Ga₂Si₂O₇ (P2₁/c) by HSEsol → computed band-gap energy 5.71 eV